Computed values

Crystal; Symmetry; Functional; Shear modulus [GPa]; Young's modulus [GPa]
Hf1 O4 Ti1; P2/c, #13; DFT (r2SCAN); 68; 179
Ni4 Si1; I4/m, #87; DFT (r2SCAN); 70; 191
Ba2 Hf1 La2 Mg3 Nd2 O18 Ta2; P-1, #2; DFT (r2SCAN); 80; 202
Mo1 O3 Sm1; R-3, #148; r2SCAN+U; 47; 129
O8 P2 Si1 V1; Pccn, #56; r2SCAN+U; 26; 60
Ge1 In2 Se1; I-42d, #122; r2SCAN+rVV10; 22; 57
Cs3 O8 P2 Sc1; P-3m1, #164; DFT (r2SCAN); 33; 85
Sc1 Tc2 Zr1; Fm-3m, #225; DFT-PBEsol; 50; 136